{"compound": "Hf3VC4", "space_group": "Pm-3m", "system": "neutral Hf vacancy, 32-atom cell", "method": "r2SCAN", "mean outward relaxation of the nearest neighbours around the defect [Å]": 0.064, "maximum atomic displacement in the host lattice [Å]": 0.232}
{"compound": "HfPt2S2Se4", "space_group": "P3m1", "method": "rev-vdW-DF2", "calculated largest spacing between adjacent energy levels near the Fermi level [eV]": 0.227, "calculated ε(lowest unoccupied) − ε(highest occupied) [eV]": 0.227}
{"compound": "HgZn3STe3", "space_group": "P3m1", "system": "neutral Zn-on-Te antisite (next to 4 Zn), 32-atom cell, from the pure elements", "method": "PET-OMat-S (machine-learned potential)", "ΔE_f [eV]": 2.9}
{"compound": "orthorhombic Ti2AlO5(001) surface", "space_group": "Cmcm", "system": "9.7 Å film", "method": "HSE06", "remark": "doubtful", "EA [eV]": 2.8}
{"compound": "orthorhombic Cd2HgSeTe2", "space_group": "Cmc21", "method": "PBEsol+D3", "remark": "doubtful: it includes the strain energy of another functional's geometry", "enthalpy of formation [eV/atom]": -0.3}
{"compound": "trigonal La3O8", "space_group": "P-31m", "method": "BLYP+U+SOC", "DOS within ~0.4 eV of E_F [states/eV per atom]": 1.617}
{"compound": "orthorhombic Pt4In(001) surface", "space_group": "Imma", "system": "6.9 Å film", "method": "SOGGA", "remark": "doubtful: it includes the strain energy of another functional's geometry", "surface formation energy [J/m²]": 2.0}
{"compound": "monoclinic MgAg8In2(100) surface", "space_group": "C2/m", "system": "13.9 Å film", "method": "LDA", "remark": "doubtful: it includes the strain energy of another functional's geometry", "surface formation energy [J/m²]": 1.2}
{"compound": "monoclinic TaNbMo2S7Se", "space_group": "Cm", "method": "PET-OMAD-S (machine-learned potential)", "remark": "doubtful: it includes the strain energy of another functional's geometry", "enthalpy of formation [eV/atom]": -1.0}
{"compound": "TiIrO4", "space_group": "Pmn21", "system": "neutral Ir vacancy, 48-atom cell, from the pure elements", "method": "SevenNet-0 (machine-learned potential)", "ΔE_f [eV]": 2.1}
{"compound": "HfZr3S8", "space_group": "P2/m", "system": "I substituting for S (site 2 of 4), 1 in 24", "method": "r²SCAN+D3(BJ)", "lattice constant a [Å]": 8.697, "unit-cell parameter b [Å]": 3.665, "cell parameter along the c axis [Å]": 8.750, "doped-site bond distance d_avg, averaged over the 3 nearest neighbours [Å]": 2.972, "volumetric strain based on volume per atom [%]": 2.196}
{"compound": "monoclinic calcium metavanadate", "space_group": "C2/m", "system": "Ge substitutional on O (Ge_O) (site 3 of 3), 1 in 18", "method": "HSE06", "calculated ε(lowest unoccupied) − ε(highest occupied) [eV]": 2.643, "net μ_spin per cell [Bohr magnetons]": 4}